| Crystal | Space group | System | Functional | Remark | Result |
|---|---|---|---|---|---|
| La3GaO6 | R-3 | no spin | r²SCAN+rVV10 | - | D$_{calc}$ 6.21 g/cc; E$_{coh}$ 6.54 eV per atom |
| LiCu5Mg3Zn4Al4Se16 | P1 | (010) surface | r2SCAN meta-GGA | - | surface energy per unit area 0.46 J/m^2 |
| LaHf$_2$NbN$_4$ | R-3m | - | DFT (PBEsol) | - | D$_{calc}$ 10.82 g/cc; energy relative to competing phases 53 meV/atom; density of states at the Fermi level 0.35 per eV per atom |
| Y2Pd | Fd-3m | (311) surface | r2SCAN meta-GGA | - | surface energy per unit area 1.13 J/m^2 |
| Nb$_5$Ge$_3$ | I4/mcm | neutral Va$_{\mathrm{Nb}}$, Nb-rich conditions | r2SCAN meta-GGA | - | ΔE$_f$ 2.24 eV |
| manganese aluminum | P-1 | (10-1) surface | r2SCAN meta-GGA | - | vacuum work function 4.31 eV |
| Pd$_3$Pb$_3$Bi$_4$ | Cmcm | (110) surface | r2SCAN meta-GGA | - | surface energy per unit area 0.50 J/m^2 |
| Li$_2$MgZr$_2$N$_4$ | R-3m | neutral Va$_{\mathrm{N}}$ | r2SCAN meta-GGA | - | total magnetic moment difference (cell with one vacancy minus perfect cell) 0.00 Bohr magnetons |
| CdBe3Se4 | Pna21 | As on Se's site | the study of a defect (r²SCAN+rVV10, against HSE06's band edges, with one trapped carrier's self-interaction removed) | - | E$_{form}$ (mid-gap Fermi level, growth conditions favoring the defect) 0.26 eV |
| Cs$_3$BiO | Cm | (201) surface | r²SCAN+rVV10 | may be polar | surface energy per unit area 0.23 J/m^2 |
| DyNiTl | P-62m | - | r2SCAN meta-GGA | - | V/N 20.2 Å3/atom |
| Ti$_6$Sn$_4$W$_3$MoO$_{32}$ | P1 | - | r²SCAN+rVV10 | - | D$_{calc}$ 6.16 g/cc; energy relative to competing phases 25 meV/atom |
| TlCo$_3$O$_6$ | Cmcm | - | r2SCAN meta-GGA | - | V/N 11.4 Å3/atom |
| molybdenum trioxide | P6$_3$ | - | r²SCAN+U | - | bulk elastic modulus 44 GPa |
| LaAu2HgCd8 | I41/amd | (210) surface, slab: large | r2SCAN meta-GGA | - | E$_{ad}$ of H using r²SCAN -0.22 eV; *CO adsorption energy ΔE from r2SCAN -0.75 eV; r²SCAN adsorption energy difference ΔE_H − ΔE_CO 0.54 eV |
| Ga$_2$Al$_2$O$_5$ | C2/c | - | r2SCAN meta-GGA | - | E$_{ST}$ (hole) 0.72 eV; self-trapped hole (STH) level above E$_v$ 1.99 eV |